First-principles data

MgCd₂SeSTe (Cm, No. 8), ε_biax = +3% in the (001) plane | PBEsol | strain energy 8.441 meV/atom | avg. in-plane stress (+ = tension) 1.573 GPa